## spinel MgRh2O4 (space group Fd-3m)
a search for surface states (r²SCAN) results
computed reach of empty surface states into the gap: 0.74 eV
computed reach of filled surface states into the gap: 0.08 eV
computed part of the gap that surface states fill: 0.81 eV

## VZn2 (space group I4/mmm), ion: Zn, by: vacancy, directions: 1
r²SCAN (on a learned potential's structures, which DFT didn't relax again where its forces were small, with any size correction from that potential's own relaxations) results
migration barrier for Zn by vacancies along the easiest path: 0.46 eV

## Na2Au4Zn3 (space group Cmcm)
r2SCAN meta-GGA results
volume: 18.1 Å³/atom

## NiPdSi2 (space group P21/m), isolated Ti solute atom
r2SCAN meta-GGA results
heat of solution of Ti on Pd's site: -0.07 eV
heat of solution of Ti on Pd's site at saturation: 1.61 eV
change of volume by one atom of Ti on Pd's site: 3.3 Å³